crystal & space group & case & theory & result \\
\hline
tetragonal PdAu$_{2}$In & No. 123 & - & r²SCAN+rVV10 & mean density of states in a window of roughly ±0.2 eV centred on E$_{F}$ 0.414 states/eV per atom; mean Fermi speed 7.394 10⁵ m/s \\
trigonal Ga$_{3}$AlP$_{2}$As$_{2}$ & No. 156 & - & r²SCAN+D3(BJ)-ATM & ⟨ε$_{∞}$⟩ 9.489; isotropically averaged refractive index n(λ → ∞) 3.080 \\
trigonal BeZnSe$_{2}$ & No. 156 & -4.5% strain along [0001], no Poisson relaxation & PET-MAD-S 1.6 (machine-learned potential) & energy relative to the unstrained structure 20.70 meV per atom; stress along the uniaxial loading direction (positive for tension) -7.631 GPa \\
orthorhombic InAl$_{2}$NAs$_{2}$ & No. 44 & -2.25% (100) biaxial strain & DFT (PBEsol) & minimum optical phonon frequency ω$_{min}$ at the Γ point (imaginary modes negative) 89.83 1/cm \\